We ran r2SCAN+rVV10 on rock-salt HoAs(100) on a cubic ZnS(110) substrate (remark: this method failed a lab check: work of separation) and found that its work of separation per unit area is 0.539 J m-2.
When Fd-3m MgRh2O4(100) on I-42d AgGaS2(101) is calculated with r2SCAN+rVV10, the work of separation per unit area is 1.97 J m-2, the minimum atom–atom distance between film and substrate is 1.84 Å and the interface dipole potential is -0.635 eV.